Calculations on BiTaO4 in P2/c (on the lattice of InTaO4) with SevenNet-l3i5+D3(BJ) (machine-learned potential) yield a G_H of 44.84 GPa, an aggregate Young's modulus Y (VRH) of 120.0 GPa, a Poisson's ratio (Voigt–Reuss–Hill average) of 0.338, a longitudinal acoustic velocity (polycrystalline average) of 4.239 km s⁻¹, a S-wave velocity of the polycrystalline material of 2.097 km s⁻¹ and a θ_D from elastic constants of 303.4 K.
With DFT-PBEsol, we obtain for AuHg2GaTe4 in I-4 a G_H of 16.38 GPa, an aggregate Young's modulus Y (VRH) of 44.11 GPa, a second-order elastic constant C11 of 61.15 GPa, a second-order elastic constant C12 of 40.96 GPa, a second-order elastic constant C13 of 41.66 GPa and a second-order elastic constant C33 of 59.64 GPa.
Calculations on BaB2HfO6 in R-3 with MACE-MPA-0+D3(BJ) (machine-learned potential) yield a G_H of 42.60 GPa, an aggregate Young's modulus Y (VRH) of 111.8 GPa, a second-order elastic constant C11 of 227.0 GPa, a second-order elastic constant C12 of 69.45 GPa, a second-order elastic constant C13 of 64.25 GPa and a second-order elastic constant C33 of 105.5 GPa.
Calculations on CrO2 in R3m with rev-vdW-DF2 yield a G_H of 55.31 GPa, an aggregate Young's modulus Y (VRH) of 140.3 GPa, a second-order elastic constant C11 of 466.8 GPa, a second-order elastic constant C12 of 154.6 GPa, a second-order elastic constant C13 of 13.75 GPa and a second-order elastic constant C33 of 57.35 GPa.
With MACE-MPA-0 (machine-learned potential), we obtain for NaBiTi2O6 in C2/c a G_H of 20.72 GPa, an aggregate Young's modulus Y (VRH) of 54.73 GPa, a Poisson's ratio (Voigt–Reuss–Hill average) of 0.321, a longitudinal acoustic velocity (polycrystalline average) of 4.252 km s⁻¹, a S-wave velocity of the polycrystalline material of 2.183 km s⁻¹ and a θ_D from elastic constants of 287.8 K.
Calculations on Ni2Ge3Si in Aem2 with MACE-MPA-0 (machine-learned potential) yield a G_H of 48.32 GPa, an aggregate Young's modulus Y (VRH) of 127.4 GPa, a Poisson's ratio (Voigt–Reuss–Hill average) of 0.318, a longitudinal acoustic velocity (polycrystalline average) of 5.157 km s⁻¹, a S-wave velocity of the polycrystalline material of 2.663 km s⁻¹ and a θ_D from elastic constants of 361.9 K.
Calculations on rhombohedral Ba2BiSbO6 with MACE-MPA-0 (machine-learned potential) (remark: doubtful: the cell is unstable against strain in DFT) yield a G_H of 43.93 GPa, an aggregate Young's modulus Y (VRH) of 117.5 GPa, a second-order elastic constant C11 of 185.0 GPa, a second-order elastic constant C12 of 109.8 GPa, a second-order elastic constant C13 of 82.08 GPa and a second-order elastic constant C33 of 173.4 GPa.
With PET-MAD-S 1.6 (machine-learned potential), we obtain for Hg3SnSe2Br6 in C2/m a G_H of 9.34 GPa, an aggregate Young's modulus Y (VRH) of 24.58 GPa, a maximum zone-centre phonon frequency ω_max of the modelled cell of 219.6 cm⁻¹, a Poisson's ratio (Voigt–Reuss–Hill average) of 0.316, a longitudinal acoustic velocity (polycrystalline average) of 2.456 km s⁻¹ and a S-wave velocity of the polycrystalline material of 1.274 km s⁻¹.
With rVV10, we obtain for C8H9N3O2Se2 in P-1 a G_H of 6.59 GPa, an aggregate Young's modulus Y (VRH) of 17.30 GPa and a Poisson's ratio (Voigt–Reuss–Hill average) of 0.314.
With PET-OMat-S (machine-learned potential), we obtain for WRh2Al in P4/mmm a G_H of 136.6 GPa, an aggregate Young's modulus Y (VRH) of 344.2 GPa, a second-order elastic constant C11 of 456.1 GPa, a second-order elastic constant C12 of 109.4 GPa, a second-order elastic constant C13 of 169.4 GPa and a second-order elastic constant C33 of 347.5 GPa.
With MACE-MPA-0 (machine-learned potential), we obtain for MoCo2IrSi5 in Cm a G_H of 49.09 GPa, an aggregate Young's modulus Y (VRH) of 134.5 GPa, a Poisson's ratio (Voigt–Reuss–Hill average) of 0.370, a longitudinal acoustic velocity (polycrystalline average) of 5.840 km s⁻¹, a S-wave velocity of the polycrystalline material of 2.652 km s⁻¹ and a θ_D from elastic constants of 365.5 K.
With PET-OMat-S (machine-learned potential), we obtain for Sr6AgPt in P3 a G_H of 10.11 GPa, an aggregate Young's modulus Y (VRH) of 25.44 GPa, a maximum zone-centre phonon frequency ω_max of the modelled cell of 136.6 cm⁻¹, an energy relative to the R-3 ordering of 4.596 meV per atom, a Poisson's ratio (Voigt–Reuss–Hill average) of 0.257 and a longitudinal acoustic velocity (polycrystalline average) of 2.850 km s⁻¹.
Calculations on Al6Se5S in P3m1 with PET-OMAD-S+D3(BJ) (machine-learned potential) yield a G_H of 21.12 GPa, an aggregate Young's modulus Y (VRH) of 53.65 GPa, a second-order elastic constant C11 of 93.78 GPa, a second-order elastic constant C12 of 30.69 GPa, a second-order elastic constant C13 of 15.38 GPa and a second-order elastic constant C33 of 55.69 GPa.
Calculations on Ga4In3N7 in R3m with DFT (r2SCAN) yield a G_H of 76.28 GPa, an aggregate Young's modulus Y (VRH) of 198.2 GPa, a second-order elastic constant C11 of 282.1 GPa, a second-order elastic constant C12 of 104.8 GPa and a second-order elastic constant C13 of 90.32 GPa.
With DFT (r2SCAN), we obtain for Mg2Sc2O5 in P63/mmc a G_H of 60.53 GPa, an aggregate Young's modulus Y (VRH) of 160.2 GPa, a second-order elastic constant C11 of 253.8 GPa, a second-order elastic constant C12 of 152.9 GPa and a second-order elastic constant C13 of 77.41 GPa.
With PET-OMat-S (machine-learned potential), we obtain for WSn2O6 in P42/mnm a G_H of 79.78 GPa, an aggregate Young's modulus Y (VRH) of 209.4 GPa, a second-order elastic constant C11 of 226.8 GPa, a second-order elastic constant C12 of 157.2 GPa, a second-order elastic constant C13 of 136.4 GPa and a second-order elastic constant C33 of 391.6 GPa.